Simulation summary

[rev-vdW-DF2] CH3CCH adsorbed on Al/Cu-terminated η2-CuAl(001) (axes b < c < a): shortest C–Al bond length between adsorbate and surface = 1.99 Å, d_max(C-H) within the adsorbate = 1.11 Å, longest C-C bond length in the adsorbate = 1.51 Å